Formula & Space group & System & Theory & Remark & Solute–vacancy binding energy (positive = attractive) [eV] \\
\hline
orthorhombic Si$_2$Ti & No. 63 & vacancy-assisted Be migration, Si-site substitution plus Si vacancy, a < c < b cell convention & r2SCAN meta-GGA & not checked against measurements & -0.23 \\
RuAl & Pm-3m & Ca migration by the vacancy mechanism, on Al's site, paired with a vacancy of Al & RPBE on r²SCAN geometries & not checked against measurements; the vacancy wasn't relaxed in its final electronic state; in the lowest pair an atom of Ru has filled the Al vacancy and left its own site empty & 0.70 \\
orthorhombic IrSi & No. 62 & vacancy-assisted Pt migration, replacing silicon, paired with a silicon vacancy, b the shortest and c the longest axis & optB86b-vdW on r²SCAN geometries & not checked against measurements & 0.45 \\
TiC & Fm-3m & Rh migration by the vacancy mechanism, on C's site, paired with a vacancy of C & optB86b-vdW on r²SCAN geometries & not checked against measurements & 0.47 \\